First-principles data

At the r²SCAN level, AuTlI2 (#12) shows a shortest bond length from I to its first coordination sphere of 2.577 Å and a longest I bond length in the first coordination shell of 2.577 Å.
According to r²SCAN, MgSbSe2I (#12) has a shortest bond length from I to its first coordination sphere of 2.845 Å and a longest I bond length in the first coordination shell of 2.845 Å.
At the r²SCAN+rVV10 level, Pb2SrO2I2 (#12) shows a shortest bond length from I to its first coordination sphere of 3.239 Å and a longest I bond length in the first coordination shell of 3.239 Å.